{"formula": "bare (0001) surface of α-Al₂O₃", "case": "Hf atom (bonded to 4 Cl, and to 3 O of the surface) of intact adsorbed HfCl4, at a coverage of 0.73/nm²", "xc": "PBEsol ΔSCF on r²SCAN+rVV10 geometries", "remark": "not checked against measurements; at best metastable, as a reacted form is lower; less sure for a transition metal in a compound", "ΔEB(Hf 4f7/2) relative to Hf bound to 4 Cl in HfCl₄(g) [eV]": -1.49}
{"formula": "an isolated pair of neutral Ge and Xe atoms", "case": "lowest electronic state found, relative to the separate atoms", "xc": "scalar-relativistic LDA", "remark": "not checked against measurements", "pair potential V(r) at r = 0.3 Å [eV]": 10187.2, "pair potential V(r) at r = 0.35 Å [eV]": 6896.8, "pair potential V(r) at r = 0.4 Å [eV]": 4836.3, "pair potential V(r) at r = 0.45 Å [eV]": 3400.9, "pair potential V(r) at r = 0.5 Å [eV]": 2456.7, "pair potential V(r) at r = 0.6 Å [eV]": 1385.8}
{"formula": "amorphous InGaZnO4", "case": "O atom (neighbours Zn at 1.94 Å (which has 4 O), Zn at 1.97 Å (4 O), In at 2.16 Å (4 O), In at 2.16 Å (5 O); 2.74 Å from the defect) at an O vacancy holding two H (charge 0; as two H on metals; the missing O was bonded to 1 In, 1 Ga and 1 Zn; nearest metals Ga at 1.9 Å, Zn at 2.3 Å, In at 2.5 Å, Ga at 2.8 Å and Ga at 3.1 Å)", "xc": "HSE06 on r²SCAN geometries", "remark": "such values missed their lab check; a learned potential made the glass; includes a lasting rearrangement of the glass", "electric quadrupole coupling constant C_Q of the O-17 nucleus [MHz]": 1.79, "η (EFG)": 0.72}
{"formula": "(101) surface of α-cristobalite SiO₂ with a single-silanol density of 4.9 nm⁻²", "case": "etch step (*NH)(*O)2SiF + HF(g) + NH3(g) → (*NH)(*O)SiF2 + *OH + NH3(g) (HF breaking the Si-O back bond, with NH3 as the proton's relay; NH in place of one of the site's O neighbours), 1.63 nm² surface cell", "xc": "RPBE//r²SCAN+rVV10", "remark": "not checked against measurements; a better way to the gas may need less", "energy required to desorb the volatile reaction product [eV]": 0.18}
{"formula": "H-covered Si(111) with one adatom bound to each topmost Si", "case": "etch step (*Si)3Si• + CH2F2(g) → (*Si)3SiF + CH2F(g) (the dangling bond taking F from CH2F2), 1.15 nm² surface cell", "xc": "r²SCAN+rVV10", "bond length d_Si–F in the product for the bond formed in the reaction [angstrom]": 1.62}
{"formula": "one iodine atom incorporated on the ruthenium sublattice of RuAl at 2.1 Å below the Al/Ru-terminated (110) face", "xc": "r²SCAN+rVV10 on rescaled rev-vdW-DF2 geometries", "remark": "the same calculation in rev-vdW-DF2 missed its lab check on pure metals; the slab may have a lower magnetic state", "energy to replace one ruthenium atom with iodine, referred to gaseous HI less half a molecule of H₂ and to solid ruthenium [eV]": 3.50, "E_segr from a like site at 4.2 Å depth to this site (negative if exothermic) [eV]": -0.59}
{"formula": "amorphous HfO₂ surface carrying 6.7 × 10¹⁴ OH/cm²", "case": "band of the O-H stretch of OH bonded to Hf (one mode per cell), cell area 1.2 nm²", "xc": "r²SCAN+rVV10", "remark": "one small patch, and a learned potential made the glass", "mean bond distance of the stretching bonds [angstrom]": 0.959, "Cartesian interatomic force constant along the bond [eV/Å²]": 50.8}
{"formula": "gas-phase dissociation SnMe2Br2 → SnMeBr2 + CH3", "xc": "ωB97M-V//ωB97X-D3(BJ)", "remark": "not checked against measurements", "0 K bond dissociation energy [eV]": 2.87}